Simulation summary

According to HSE06 hybrid DFT, orthorhombic Ge$_4$SPoTe$_2$ (Fmm2) (biaxially strained by +1.6% in the (001) plane) has a longest distance from Po to its first shell of neighbours of 3.126 Å and a strain normal to the (001) plane of -1.129 %.

At the r2SCAN meta-GGA level, orthorhombic Rb$_2$CuPo$_2$ (Ibam) shows a longest distance from Po to its first shell of neighbours of 2.713 Å.